Computed values

compound & space group & system & functional & remark & result \\
\hline
BiRb$_2$SbO$_4$ & C2 & - & DFT-PBEsol & - & average electron effective mass 0.96 mₑ \\
Pt$_3$Ru$_6$NbTa$_2$ & C2/m & at 4 GPa & hybrid DFT (HSE06) & - & D(E) averaged from about 0.4 eV below to about 0.4 eV above E$_F$ 0.466 states/eV per atom \\
GaInCuAuSe$_4$ & I$\bar{4}$ & - & DFT-PBEsol & - & density 6.558 g/cm³; mean NN distance 2.445 Å; cell length a 5.810 Å; lattice constant c 11.41 Å; average nearest-neighbor distance around Se (CN = 4) 2.505 Å \\
CoNiS$_2$ & P$\bar{4}$m2 & - & r²SCAN+SOC & not the ground state & D(E) averaged from about 0.2 eV below to about 0.2 eV above E$_F$ 0.689 states/eV per atom; maximum spin magnetic moment on a single atom 1.567 μ_B; magnitude of the largest atomic orbital magnetic moment 0.028 μ_B \\
NiV & P4/mmm & - & MS2 & - & theoretical energy gap 0.00 eV \\
In$_2$NaI$_2$Cl & C2/c & - & DFT-PBEsol & - & atomic volume 32.0 Å³/atom \\
SnPbCdO₂Cl₂ & Cm & - & rVV10 & - & average electron effective mass 0.49 mₑ \\
ZnPbBaO$_2$Br$_2$ & Cm & - & DFT-PBEsol & - & hole effective mass m$_h$* harmonically averaged over directions 1.480 mₑ; Voigt–Reuss–Hill shear modulus 18.51 GPa; E$_{Hill}$ 47.74 GPa; Poisson's ratio ν$_H$ in the Hill approximation 0.290; longitudinal sound speed in the polycrystalline material 3.143 km s⁻¹ \\